DFT results

crystal & system & method & remark & result \\
\hline
an O vacancy with 2 N in place of 2 O beside it near the interface of amorphous ZrO2 on amorphous Al2O3 & 0.1 Å into the amorphous Al2O3 from interface 1 & r2SCAN & one site in one model; the glass itself may hold the carrier; the defect moves or rebonds away from this site; includes a wider rearrangement of the stack; the same calculation in HSE06 missed its lab check & transition level above valence band of amorphous ZrO2 (0/-2) 3.68 eV \\
a-ZrO2/a-SiO2 interface with a nearby oxygen vacancy & at a depth of 1.2 Å in amorphous ZrO2 from interface 1 & HSE06 & one site in one model; a metastable level; the glass itself may hold the carrier; the defect moves or rebonds away from this site; a lower structure may be missing; this method missed its lab check & transition level above valence band of amorphous ZrO2 (+2/+1) 5.06 eV \\